Simulation summary

* trigonal CsK2YbP2O8 (space group P-3m1), O-site Se (site 1 of 2), 1 in every 16 substituted: r²SCAN substitution energy E_sub 3.28 eV
* monoclinic HfSe3 (space group P21/m), Se-site Pb (site 2 of 3), 1 in every 24 substituted: r²SCAN-L (remark: doubtful: it includes the strain energy of another functional's geometry) substitution energy E_sub 0.21 eV
* triclinic Ga5Al3PAs7 (space group P1), As-site Se (site 6 of 7), 1 in every 14 substituted: PET-MAD-S 1.6 (machine-learned potential) substitution energy E_sub -0.32 eV
* trigonal HfSeTe (space group P3m1), Se-site Br (site 1 of 4), 1 in every 16 substituted: rVV10 substitution energy E_sub -0.11 eV
* rhombohedral CaMgSc4O8 (space group R3m), Sc-site Cd (4-fold site), 1 in every 16 substituted: MS1 (remark: doubtful: it includes the strain energy of another functional's geometry) substitution energy E_sub 7.74 eV
* rhombohedral Mg2TeCl2 (space group R-3m), Te-site Sb, 1 in every 7 substituted: SevenNet-l3i5+D3(BJ) (machine-learned potential) substitution energy E_sub 1.37 eV
* reidite (ZrSiO4), O-site H, 1 in every 16 substituted: AM05 (remark: doubtful: it includes the strain energy of another functional's geometry) substitution energy E_sub 5.92 eV
* tetragonal YbCoIn5 (space group P4/mmm), In-site Pb (12-fold site), 1 in every 20 substituted: r²SCAN substitution energy E_sub 0.21 eV
* orthorhombic B3N2P (space group C222), N-site C (site 3 of 3), 1 in every 8 substituted: SevenNet-l3i5 (machine-learned potential) substitution energy E_sub 1.51 eV
* rock-salt InP, In-site Ni, 1 in every 16 substituted: PBEsol substitution energy E_sub -0.06 eV
* tetragonal PdTeI (space group P42/mmc), Te-site Br, 1 in every 8 substituted: PET-OMat-S (machine-learned potential) substitution energy E_sub 0.31 eV
* rhombohedral GdNiAl4Ge2 (space group R-3m), Ge-site Sn, 1 in every 8 substituted: r²SCAN substitution energy E_sub 0.87 eV
* monoclinic SnGaF5 (space group C2/c), Sn-site Au, 1 in every 4 substituted: HSE06 (remark: doubtful: it includes the strain energy of another functional's geometry) substitution energy E_sub 4.85 eV
* pyrite-type PdSe2, Pd-site Re, 1 in every 8 substituted: PET-OMat-S (machine-learned potential) substitution energy E_sub 0.49 eV
* MAX-phase Ti2AlN, N-site F, 1 in every 8 substituted: BEEF-vdW (remark: doubtful: it includes the strain energy of another functional's geometry) substitution energy E_sub 0.82 eV
* ε-GaSe, Se-site In (site 2 of 2), 1 in every 16 substituted: rVV10 (remark: doubtful) substitution energy E_sub 2.56 eV
* monoclinic CrPt2Al4 (space group C2/m), Al-site Ga (11-fold site), 1 in every 24 substituted: r²SCAN (remark: doubtful: it includes the strain energy of another functional's geometry) substitution energy E_sub 0.61 eV
* tetragonal Y4Ru3Rh (space group P4/mmm), Ru-site Co (site 2 of 3), 1 in every 12 substituted: HSE06 substitution energy E_sub 0.98 eV
* tetragonal MgLa2Pd3As4 (space group P-4m2), Mg-site Cd, 1 in every 4 substituted: OFR2 (remark: doubtful: it includes the strain energy of another functional's geometry) substitution energy E_sub 0.95 eV
* monoclinic Nb6CP2 (space group C2/m), Nb-site Ta (14-fold site), 1 in every 18 substituted: rMS-RPBEl (remark: doubtful: it includes the strain energy of another functional's geometry) substitution energy E_sub 0.10 eV
* tetragonal Ba2MgAu3Zn4 (space group P-4m2), Mg-site Mn, 1 in every 4 substituted: r²SCAN substitution energy E_sub 0.55 eV
* orthorhombic Sr2IrPt3Ge4 (space group C222), Sr-site Ba, 1 in every 6 substituted: r²SCAN substitution energy E_sub 0.40 eV
* orthorhombic InGa5As4Sb2 (space group Pmm2), Ga-site Zn (site 3 of 5), 1 in every 10 substituted: SevenNet-0 (machine-learned potential) substitution energy E_sub 0.08 eV
* cubic ZrC, Zr-site Sc, 1 in every 16 substituted: r²SCAN substitution energy E_sub 0.97 eV